BaSrSi (space group F-43m)
functional: DFT-LDA
remark: doubtful: the gap is so narrow that the bands may be crossed or inverted
calculated bandgap energy: 0.0 eV

CdSnBr6 (space group R-3)
functional: BEEF-vdW
frequency of the lowest Γ-point optical mode (negative values denote imaginary frequencies): 34.33 cm-1

InGa3P2As2 (space group Amm2)
functional: DFT (PBEsol)
formation energy per atom: -0.3 eV/atom

RbMgH2Cl (space group P4/mmm)
functional: PBEsol+D3(BJ)-ATM
average ε∞: 3.537
zero-frequency electronic refractive index (directional average): 1.881
birefringence Δn (ne − no): -0.042

TaRhNi (space group P6_3/mmc)
functional: r2SCAN meta-GGA
frequency of the lowest Γ-point optical mode (negative values denote imaginary frequencies): 96.00 cm-1

TaNbW8Mo2 (space group Cm)
functional: PET-OMAD-S (machine-learned potential)
bulk modulus B: 267 GPa

Sc2InGa2N5 (space group C2/m)
functional: DFT (PBEsol)
modulus of rigidity (Hill average): 114.6 GPa
Hill-averaged Young's modulus: 288.8 GPa
highest Γ-point phonon frequency of the simulation cell: 644.6 cm-1
Poisson's ratio (Voigt–Reuss–Hill average): 0.260
longitudinal wave speed cL in a polycrystal: 7.444 km s⁻¹
transverse acoustic velocity vT in polycrystalline form: 4.239 km s⁻¹

CoPtCu10 (space group C2/m), at 3 GPa
functional: WC
near-Fermi-level density of states (DOS, window half-width ≈ 0.4 eV): 0.546 states/eV per atom
spin polarisation near the Fermi level: -42.75 %
maximum site-projected spin moment: 1.315 μ_B

ScRhPtZn (space group F-43m)
functional: DFT (PBEsol)
electron-phonon resistivity at 300 K: 16 micro-ohm cm

KMg2Cd2P3 (space group R-3m)
functional: HSE06 hybrid DFT
calculated bandgap energy: 1.4 eV

Cu2SbPS8 (space group C2)
functional: DFT-LDA
formation energy per atom: -0.1 eV/atom

SrAg2Se2 (space group R-3m)
functional: DFT (PBEsol)
energy relative to the P-3m1 phase: 66.47 meV atom⁻¹

ScHfPtPd (space group F-43m)
functional: DFT (PBEsol)
frequency of the lowest Γ-point optical mode (negative values denote imaginary frequencies): 54.27 cm-1

Ca2N2F (space group C2/c)
functional: PET-MAD-S 1.6 (machine-learned potential)
remark: without LO-TO splitting
maximum zone-center phonon frequency (no LO-TO splitting): 1190 cm-1

TaRuSb (space group F-43m), +3.6% uniaxial strain along [001]
functional: DD-RSH-CAM
calculated smallest direct gap: 2.147 eV

TiHfSb (space group I4mm)
functional: MACE-MPA-0 (machine-learned potential)
volume: 20 Å³ per atom